First-principles data

According to PBEsol on HSE06 geometries, the model's only Si atom bonded to two O and two Si in the Si0.5Ge0.5 in a stack of SiO2/strained-Si0.5Ge0.5(001) (in-plane lattice constant of Si) (remark: atoms' shifts narrowly missed their lab check; one small model of the interface; the alloy is an ordered stand-in; the frozen core made Si's shifts 12% too large in test molecules) has an initial-state Si 2p binding-energy shift (relative to the mean line inside the Si0.5Ge0.5) of 0.73 eV.
According to PBEsol on HSE06 geometries, the model's only Si atom bonded to three O and one H in the amorphous SiO2 in a stack of atomistic model 2 of SiO2 on the (110) surface of silicon (remark: atoms' shifts narrowly missed their lab check; one small model of the interface; the frozen core made Si's shifts 12% too large in test molecules; includes this model's interface dipole) has an initial-state Si 2p binding-energy shift (relative to the mean line inside the Si) of 0.94 eV.